Calculated properties

Compound	Symmetry	System	Method	Remark	Result
Ag3Ni4W	I4/mmm, tetragonal	-	r2SCAN+rVV10	-	average DOS within approximately ±0.2 eV of the Fermi level 0.567 states/eV per atom
Sn2CuAg3	Amm2, orthorhombic	-	AM05	-	average DOS within approximately ±0.2 eV of the Fermi level 0.285 states/eV per atom
Pt2MoSe4STe	Cm, monoclinic	-	DFT-PBEsol	-	average DOS within approximately ±0.2 eV of the Fermi level 0.431 states/eV per atom
CoMn	Pm-3m, cubic	+3% uniaxial deformation along [001]	DFT (LDA)	-	average DOS within approximately ±0.2 eV of the Fermi level 1.063 states/eV per atom; average vF 2.828 10⁵ m/s; degree of spin polarisation around EF 74.03 %; largest local spin magnetic moment μ_spin 2.504 μB; spin-orbit-induced magnetic anisotropy energy (positive for an easy axis) 0.031 meV per atom; MAE per unit volume (positive for easy-axis anisotropy) 0.460 MJ/m³
SnHf3	Cmcm, orthorhombic	-	BEEF-vdW	-	average DOS within approximately ±0.2 eV of the Fermi level 0.776 states/eV per atom
GaRe2C	P63/mmc, hexagonal	at 10 gigapascals	DFT (r2SCAN)	-	average DOS within approximately ±0.2 eV of the Fermi level 0.740 states/eV per atom
Sn3AgCo3	Cm, monoclinic	-	DFT (r2SCAN)	-	average DOS within approximately ±0.2 eV of the Fermi level 0.674 states/eV per atom; degree of spin polarisation around EF -44.28 %; largest local spin magnetic moment μ_spin 1.478 μB
Ca2Ni2Al	Immm	-	BEEF-vdW	-	average DOS within approximately ±0.2 eV of the Fermi level 0.555 states/eV per atom
GaFe4Ti3	P4/mmm, tetragonal	-	hybrid DFT (HSE06)	doubtful	average DOS within approximately ±0.2 eV of the Fermi level 0.260 states/eV per atom
hcp aluminum	-	-	hybrid DFT (HSE06)	-	average DOS within approximately ±0.2 eV of the Fermi level 0.364 states/eV per atom; average vF 16.93 10⁵ m/s
SnTe2	P63mc	+3% uniaxial strain along [0001]	r2SCAN+D3(BJ)	-	average DOS within approximately ±0.2 eV of the Fermi level 0.362 states/eV per atom; strain energy 1.142 meV per atom; uniaxial stress (tension positive) 0.342 GPa
CaSnS3	Pm-3m	at 12 GPa	DFT (LDA)	-	average DOS within approximately ±0.2 eV of the Fermi level 0.318 states/eV per atom; Voigt–Reuss–Hill shear modulus 38.53 GPa; E_VRH 104.5 GPa; elastic stiffness coefficient c11 244.9 GPa; elastic stiffness coefficient c12 59.91 GPa; elastic stiffness coefficient c44 19.43 GPa
In2Ir2Ca	I4/mmm, tetragonal	+3% uniaxial deformation along [001]	DFT-PBEsol	-	average DOS within approximately ±0.2 eV of the Fermi level 0.465 states/eV per atom; strain energy 4.790 meV per atom; uniaxial stress (tension positive) 2.466 GPa
Sc5Ag4Zn	P4/mmm	-4.5% uniaxial strain along [110]	DFT (LDA)	-	average DOS within approximately ±0.2 eV of the Fermi level 0.950 states/eV per atom
In2Bi6N	Fm-3m, cubic	-	LDA (VWN)	doubtful	average DOS within approximately ±0.2 eV of the Fermi level 0.599 states/eV per atom
Ti2SiAsTe2	P-4m2, tetragonal	-	optB88-vdW	-	average DOS within approximately ±0.2 eV of the Fermi level 0.375 states/eV per atom